crystal	symmetry	case	method	result	experimental value
WRuO4	Cmmm	(010) face, 13.7 Å film	PBEsol	specific surface energy 1.2 J/m^2	-
CsPbBr3	Amm2	-	PBEsol	length of lattice vector a 5.953 Å; lattice parameter b 11.48 Å; lattice parameter c 11.48 Å; density ρ 4.910 g/cc; average nearest-neighbor distance ⟨dNN⟩ 3.104 Å; Cs–neighbour distance averaged over the 8 closest atoms 3.857 Å	CsPbBr3 (orthorhombic, Pnma): density 4.87 g/cm³ (300 K)
TiZnRh2	P4/mmm	-	PBEsol	DOS within ~0.4 eV of EF 0.196 states/eV per atom	-
VNbO4	Imm2	O-site F (F_O) (next to 1 Nb and 2 V), 6.25% F	vdW-DF-cx	net spin magnetic moment per cell 8.629 μ_B; largest local magnetic moment (spin contribution) 1.664 μ_B	-
In3Al2P4As	R3m	(11-20) face, 8.1 Å film	PBEsol+D3(BJ)	electron affinity (EA) 4.0 eV	-
chalcopyrite CuInS2	I-42d	(110) surface, 7.9 Å film	PET-OMat-S (machine-learned potential)	specific surface energy 0.4 J/m^2	-
NiTeSe	P3m1	-	PBEsol	atomic volume 19 Å3/atom	-
ordered WS1.5Se0.5	Pmn21	atomically thin sheet, 3 layers	PBE+D3(BJ)	calculated band gap 0.8 eV	-